HSE06-D3(BJ)//r²SCAN+rVV10 run on α-cristobalite SiO2(101) with 4.9 single Si-OH groups per nm², reaction O-HfCl(OH)2* + H2O → O-Hf(OH)3* + HCl (co-reactant's ligand exchange; following O-H* + HfCl4 → O-HfCl3* + HCl and then O-HfCl3* + H2O → O-HfCl2(OH)* + HCl and then O-HfCl2(OH)* + H2O → O-HfCl(OH)2* + HCl; the grafted Hf is bonded to one O and one OH of the surface), 1.63 nm² cell (remark: r2SCAN+rVV10 missed its lab check on barriers; the saddle may be that of another motion) finished: activation barrier relative to the adsorbed state = 0.85 eV, transition-state energy relative to the separated reactants = 0.15 eV, barrier for the back reaction of the adsorbed products = 0.10 eV, ΔE‡_overall, largest rise from any state to a subsequent one, desorption step included = 1.14 eV
RPBE//r²SCAN+rVV10 run on HfOF2 in amorphous form, ligand transfer F* + SiCl4 → Cl* + SiFCl3, which hands Cl to a top Hf atom (originally bonded to 6 F), 1.39 nm² cell (remark: r2SCAN+rVV10 missed its lab check on barriers; a higher saddle may lie on the way; one site of one small amorphous model) finished: activation barrier relative to the adsorbed state = 0.75 eV, transition-state energy relative to the separated reactants = 1.45 eV, E_TS − E_products(ads) = 1.32 eV, max_(i<j) (E_j − E_i) along the reaction path, including desorption = 1.45 eV
RPBE//r²SCAN+rVV10 run on HfF4 in amorphous form, ligand transfer F* + SiHCl(CH3)2 → Cl* + SiHF(CH3)2, which hands Cl to a top Hf atom (originally bonded to 6 F), 1.39 nm² cell (remark: r2SCAN+rVV10 missed its lab check on barriers; one site of one small amorphous model) finished: activation barrier relative to the adsorbed state = 0.58 eV, transition-state energy relative to the separated reactants = 0.75 eV, E_TS − E_products(ads) = 0.51 eV, max_(i<j) (E_j − E_i) along the reaction path, including desorption = 0.75 eV
r²SCAN+rVV10 run on H-saturated 4H-SiC(000-1), reaction H(g) + H* → H2(g) (abstraction by a radical) at a surface C atom, 0.98 nm² cell (remark: this method missed its lab check on barriers) finished: activation barrier relative to the adsorbed state = 0.07 eV, transition-state energy relative to the separated reactants = -0.01 eV, barrier for the back reaction of the adsorbed products = 0.32 eV, ΔE‡_overall, largest rise from any state to a subsequent one, desorption step included = 0.07 eV
r²SCAN+rVV10 run on chlorine-passivated Si(100)-2×1 surface with one chlorine atom on each dimer atom, etch step (*Si)2(*SiCl)Si• + CCl4(g) → (*Si)2(*SiCl)SiCl + CCl3(g) (the dangling bond taking Cl from CCl4), 1.18 nm² cell (remark: this method missed its lab check on barriers; no saddle was found; semilocal DFT tends to lower or remove radicals' barriers) finished: reaction barrier relative to the initial structure of the pathway = 0.00 eV, ΔE_overall (maximum of later-state minus earlier-state energy, incl. desorption) = 0.25 eV
r²SCAN+rVV10 run on TiN(111), with a full layer of NH in the places of the next N, reaction N-H* + N-TiCl3* → (N)2TiCl2* + HCl (later ligand exchange; following N-H* + TiCl4 → N-TiCl3* + HCl; the grafted Ti is bonded to one N and two NH of the surface), 0.93 nm² cell (remark: this method missed its lab check on barriers) finished: energy barrier measured from an intermediate = 0.63 eV, E_a,rev (from an intermediate) = 0.43 eV, ΔE‡_overall, largest rise from any state to a subsequent one, desorption step included = 0.99 eV
rev-vdW-DF2//r²SCAN+rVV10 run on (10-10) face of GaN with one F adsorbed on each topmost Ga site and one H on each topmost N site, etch step *NH + HF(g) → F (on 1 Ga) + *NH-H (HF splitting its H-F bond), 0.99 nm² cell (remark: not checked against measurements) finished: activation barrier relative to the adsorbed reactants = 1.71 eV, transition-state energy relative to the separated reactants = 1.20 eV, reverse activation barrier = 0.31 eV
ωB97M-V//r²SCAN+rVV10 run on hydroxylated m-HfO2(-111) with 2.3 terminal and 2.3 bridging OH groups per nm², reaction O-H* + (O)2Hf(C5H5)(NMe2)* → (O)3Hf(C5H5)* + HNMe2 (later ligand exchange; following O-H* + HfCp(NMe2)3 → O-Hf(C5H5)(NMe2)2* + HNMe2 and then O-H* + O-Hf(C5H5)(NMe2)2* → (O)2Hf(C5H5)(NMe2)* + HNMe2; the grafted Hf is bonded to three O of the surface), 1.31 nm² cell (remark: r2SCAN+rVV10 missed its lab check on barriers) finished: activation energy = 1.52 eV, barrier for the back reaction of the adsorbed products = 1.33 eV, ΔE‡_overall, largest rise from any state to a subsequent one, desorption step included = 1.62 eV
HSE06-D3(BJ)//r²SCAN+rVV10 run on hydroxylated α-Al2O3(0001) with 15.3 bridging OH/nm², reaction O-AlMe(OiPr)* → O-AlMe(OH)* + MeCH=CH2 (alkene elimination; following O-H* + AlMe2(OiPr) → O-AlMe(OiPr)* + CH4; the grafted Al is bonded to one O and one OH of the surface), 1.37 nm² cell (remark: not checked against measurements) finished: activation energy = 2.16 eV, barrier for the back reaction of the adsorbed products = 1.68 eV
r²SCAN+rVV10 run on hydroxylated monoclinic ZrO2(-111), with 4.5 bridging OH per nm², reaction O-H* + InMe3 → O-InMe2* + CH4 (first ligand exchange), 1.33 nm² cell (remark: this method missed its lab check on barriers) finished: energy barrier relative to the adsorbed reactants = 0.81 eV, transition-state energy relative to the separated reactants = -0.59 eV, transition-state energy relative to the adsorbed products = 1.77 eV, effective activation barrier E_eff (maximum height of any state above any preceding state, desorption included) = 0.81 eV
r²SCAN+rVV10 run on amorphous Si3N4, surface groups: 4.3 NH2/nm² + 4.3 NH/nm², reaction C2H5S2* + H* → ethanedithiol at a full inhibitor layer of 1,2-ethanedithiol (bound by ethanedithiol + NH2* → C2H5S2* + NH3; 3.4 per nm²), 1.16 nm² cell (remark: this method missed its lab check on layers' densities and losses; a lower path may exist; its edge-sharing tetrahedra may be unusually reactive; one patch of a glass that a learned potential made; the products lie above the transition state; the reference surface relaxed to a lower form; the slab has a lower form) finished: activation barrier = 2.40 eV
rev-vdW-DF2//r²SCAN+rVV10 run on pristine Mo(110), reaction Si(OH)(OtBu)3 → Si(OtBu)3* + OH* (Si(OH)(OtBu)3 = tris(tert-butoxy)(hydroxy)silane), 1.12 nm² cell (remark: r2SCAN+rVV10 missed its lab check on barriers; crowded by its periodic images; the adsorbed molecule has a nearly broken bond) finished: activation energy from the adsorbed state = 0.01 eV
RPBE//r²SCAN+rVV10 run on a-Ta2O5 surface, OH coverage 4.7 nm⁻², reaction O-Hf(C5H5)(NMe2)2* + H2O → O-Hf(C5H5)(NMe2)(OH)* + HNMe2 (co-reactant's ligand exchange; following O-H* + HfCp(NMe2)3 → O-Hf(C5H5)(NMe2)2* + HNMe2; the grafted Hf is bonded to one O of the surface), 1.27 nm² cell (remark: r2SCAN+rVV10 missed its lab check on barriers; a higher saddle may lie on the way; a lower path may exist; one patch of a glass that a learned potential made; the barrier may be largely the molecule's release from another site) finished: activation barrier relative to the adsorbed state = 0.55 eV, transition-state energy relative to the separated reactants = 0.44 eV
rev-vdW-DF2//r²SCAN+rVV10 run on 6-coordinate surface site on α-AlF3(01-12), ligand transfer F* + TiCl4 → Cl* + TiFCl3, which hands Cl to a top Al atom (originally bonded to 6 F), 1.92 nm² cell (remark: r2SCAN+rVV10 missed its lab check on barriers; a higher saddle may lie on the way; a lower path may exist) finished: activation barrier relative to the adsorbed state = 1.28 eV, transition-state energy relative to the separated reactants = 0.06 eV, E_TS − E_products(ads) = 0.78 eV, max_(i<j) (E_j − E_i) along the reaction path, including desorption = 1.36 eV
r²SCAN+rVV10 run on otherwise H-covered Ge(110), reaction H2Se(g) → SeH* + H* (dissociative adsorption) at two bonded surface atoms (bare Ge and bare Ge), 1.36 nm² cell (remark: this method missed its lab check on barriers) finished: activation barrier relative to the adsorbed state = 0.21 eV, transition-state energy relative to the separated reactants = -0.52 eV, barrier for the reverse reaction = 1.53 eV
HSE06-D3(BJ)//r²SCAN+rVV10 run on amorphous TiO2 with 4.1 OH per nm², reaction O-H* + RuCpEt(CO)2 → O-RuEt(CO)2* + CpH (RuCpEt(CO)2 = dicarbonyl(cyclopentadienyl)(ethyl)ruthenium), 1.46 nm² cell (remark: r2SCAN+rVV10 missed its lab check on barriers; a higher saddle may lie on the way; one patch of a glass that a learned potential made) finished: activation energy from the adsorbed state = 1.45 eV, transition-state energy relative to the separated reactants = 0.27 eV
rev-vdW-DF2//r²SCAN+rVV10 run on otherwise clean silicon(001)-2×1 with one arsenic atom in the nearest like top site not bonded to the site, reaction Cl* + H* → HCl(g) (recombinative desorption) at neighbouring atoms of two dimers in one row (Si-Cl and Si-H), 2.36 nm² cell (remark: r2SCAN+rVV10 missed its lab check on barriers; a lower path may exist; no saddle was found) finished: activation energy = 2.44 eV
RPBE//r²SCAN+rVV10 run on otherwise adsorbate-free Si(001)-(2×1), reaction SiH3* → SiH2* + H* (decomposition of an adsorbed fragment; the group's H moves to a surface Si atom that is three or more bonds from its site, and its Si atom bonds to a surface Ge atom that is bonded to its site) at the two atoms of one dimer (Si-SiH3 and Ge-H), 2.36 nm² cell (remark: r2SCAN+rVV10 missed its lab check on barriers; a bare dimer is flat rather than buckled in some state; a lower path may exist; a spin crossing wasn't calculated; a structure isn't fully relaxed; its electronic state is in doubt) finished: activation energy = 1.09 eV, barrier for the reverse reaction = 0.70 eV
HSE06-D3(BJ)//r²SCAN+rVV10 run on H-covered AlN(0001) with a 2×2 N-adatom reconstruction, reaction Mg(C5H5)2(g) + H* → MgC5H5* + C5H6(g) (exchange with a surface group; the molecule's C atom bonds to the surface group's H atom, and the rest of the molecule stays on the surface) at a surface N adatom, 1.00 nm² cell (remark: not checked against measurements; a higher saddle may lie on the way; the saddle covers only a later part of the step) finished: E_a from the start of the path = 1.33 eV, transition-state energy relative to the separated reactants = 0.26 eV, barrier for the back reaction of the adsorbed products = 0.60 eV, ΔE‡_overall, largest rise from any state to a subsequent one, desorption step included = 1.52 eV
r²SCAN+rVV10 run on pristine W(110), reaction Ru(cymene)(chd) → RuC16H20* + H* + H* (in which further bonds part too; Ru(cymene)(chd) = (1,3-cyclohexadiene)(p-cymene)ruthenium), 1.13 nm² cell (remark: this method missed its lab check on barriers; crowded by its periodic images; from a constrained structure, not a true saddle; the adsorbed molecule has a nearly broken bond) finished: activation energy from the adsorbed state = 0.84 eV
r²SCAN+rVV10 run on pristine Ru(0001) surface, reaction WF4* → WF3* + F* (further dissociation; following WF6 → WF5* + F* and then WF5* → WF4* + F*; the grafted W is bonded to three Ru of the surface), 1.01 nm² cell (remark: not checked against measurements) finished: activation energy = 1.08 eV, barrier for the reverse reaction = 0.19 eV
rev-vdW-DF2//r²SCAN+rVV10 run on pristine Pt(111), reaction Hacac → C5H7O2* + H* (by C-H scission, with further changes of bonds; Hacac = acetylacetone (enol)), 1.07 nm² cell (remark: r2SCAN+rVV10 missed its lab check on barriers; its electronic state is in doubt) finished: activation energy from the adsorbed state = 0.79 eV, transition-state energy relative to the separated reactants = -0.31 eV
ωB97M-V//r²SCAN+rVV10 run on hydroxylated β-Ga2O3(010) with 5.8 terminal and 5.8 bridging OH/nm², reaction O-H* + SnI4 → O-SnI3* + HI (first ligand exchange), 1.37 nm² cell (remark: r2SCAN+rVV10 missed its lab check on barriers; a higher saddle may lie on the way) finished: energy barrier measured from an intermediate = 0.93 eV, transition-state energy relative to the separated reactants = -0.62 eV, E_a,rev (from an intermediate) = 0.93 eV, ΔE‡_overall, largest rise from any state to a subsequent one, desorption step included = 1.35 eV